Formula & Space group & Theory & Bulk modulus B [GPa] \\
\hline
cubic Pt$_3$ZrO & Pm$\bar{3}$m & MACE-MPA-0 (machine-learned potential) & 233 \\
CePtNi3Pd & Imma & SevenNet-0 (machine-learned potential) & 152 \\